Calculated properties

* RuNiGe4 (R-3m), biaxially strained by +1% in the (10-10) plane: DFT-PBEsol electronic density of states near the Fermi level (within about 0.2 eV) 0.484 states/eV per atom, ΔE vs. the undeformed cell 1.241 meV per atom, half-trace of the in-plane stress tensor (compression negative) 1.389 GPa
* LaPd2P2 (I4/mmm), +3.6% biaxial strain in the (001) plane: DFT-r2SCAN electronic density of states near the Fermi level (within about 0.2 eV) 0.309 states/eV per atom, ΔE vs. the undeformed cell 21.80 meV per atom, half-trace of the in-plane stress tensor (compression negative) 5.310 GPa